DFT results

formula  space group  system  theory  remark  result
Al(CH3)2F* on W(110)  -  -  r2SCAN+rVV10//rev-vdW-DF2  the same calculation in rev-vdW-DF2 missed its lab check; a bond is so stretched that an adsorbate may be little more than its pieces; some starts fell apart, so it may be short-lived  adsorption energy (negative values indicate binding) -2.39 eV; formation energy w.r.t. Al(s) + CH4(g) + HF(g) + H2(g) -2.38 eV
MgO  Fm-3m  Sb on Mg's site, with the pure elements as reservoirs  r2SCAN with HSE06 band edges  not checked against measurements  defect formation energy E^f for a mid-gap Fermi level 7.03 eV; lowest-formation-energy charge state at midgap 1 e